Computed values

## Ba₄CaTiNb₂O₁₂ [P6₃mc, hexagonal]
Meep, on r2SCAN with the gap of HSE06 results
wire-grid extinction ratio at 193 nm: 31.0 dB
wire-grid transmittance at 193 nm: 27 %